## CdZnSeTe (R3m), (11-20) facet, 19.7 Å thin film
PBE results
electron affinity (EA): 4.38 eV

## wurtzite aluminum nitride (P6<sub>3</sub>mc), (10-10) facet, 10.8 Å thin film
PBE0@PBE results
electron affinity (EA): 2.31 eV
lab value: AlN (P63mc): electron affinity = 1.9 eV

## AgInTe2 (I-42d), (110) surface, 4.5 Å film
LDA results
electron affinity (EA): 4.06 eV

## magnesium tin nitride (R3m), (11-20) facet, 6.8 Å thin film
r2SCAN+D3(BJ) results
electron affinity (EA): 4.63 eV

## CdInAlO<sub>4</sub> (R3m), (11-20) facet, 8.4 Å thin film
PW91 results
electron affinity (EA): 4.70 eV

## BiS2 (C2/m), (001) surface, 4.4 Å film
PW91 results
electron affinity (EA): 4.23 eV

## HfSn<sub>2</sub>S<sub>5</sub>Se (Cm), nanosheet, layer number N = 1
PBE+D3(BJ) results
electron affinity (EA): 5.52 eV

## SiO2, (001) film, about 9 Å thick, with Te for the outermost O
PBE results
electron affinity (EA): 4.10 eV

## carbon (R-3), (10-11) facet, d<sub>slab</sub> = 10.3 Å, hydrogen termination
PBEsol results
electron affinity (EA): 0.98 eV

## molybdenum ditelluride, neutral molybdenum vacancy in a sheet, 36-site supercell
HSE06 results
remark: doubtful
electron affinity (EA): 4.43 eV

## β-Mn2V2O7 (C2/m), (110) surface, 10.2 Å film
r2SCAN results
electron affinity (EA): 4.89 eV
lab value: Mn2V2O7 (phase not stated): electron affinity = 3.9 eV (intrinsically n-doped film, UPS and optical gap)

## 3R-molybdenum diselenide (R3m), nanosheet, layer number N = 1
HSE06@PBE results
electron affinity (EA): 3.34 eV

## zinc-blende HgSe (F-43m), (110) surface, 11.1 Å film
PBE+D3(BJ) results
electron affinity (EA): 4.97 eV

## SiGe (Imm2), (110) facet, d<sub>slab</sub> = 10.3 Å, hydrogen termination
LDA results
electron affinity (EA): 3.87 eV

## In<sub>2</sub>PSb (P3m1), (11-20) facet, 4.4 Å thin film
PBEsol results
electron affinity (EA): 3.70 eV

## silicon (C2/m), (001) facet, d<sub>slab</sub> = 11.1 Å, hydrogen termination
LDA results
electron affinity (EA): 3.88 eV